Calculated properties

Task: estimate the TASK result for an O vacancy whose neighbors include 2 N in place of 2 O, near the interface of a-HfO2 on a-InGa3Zn2O8 (z = 0.7 Å into amorphous InGa3Zn2O8, with z = 0 at interface 1) (remark: one site in one model; the glass itself may hold the carrier; involves a charge at which two N have bonded as N2 or its anion; the defect moves or rebonds away from this site; a nearby site is lower; a lower state of another sort isn't counted; includes a wider rearrangement of the stack; the same calculation in HSE06 missed its lab check).
Answer: ε(+6/0) − E_VBM, a-InGa3Zn2O8 1.72 eV

Q: What does hybrid DFT (HSE06) give for Zn-on-Al substitutional defect near the amorphous Al2O3/amorphous InGa3Zn2O8 heterointerface (site in the amorphous Al2O3 film, 5.2 Å off interface 1, CN = 6 (O)) (remark: one site in one model; this method missed its lab check)?
A: The ε(0/-1) − E_VBM, a-InGa3Zn2O8 is 1.38 eV, the trap level (0/-1) below EC of a-InGa3Zn2O8 is 1.48 eV, the ε(0/-1) − E_VBM, a-Al2O3 is 1.03 eV and the trap level (0/-1) below EC of a-Al2O3 is 4.41 eV.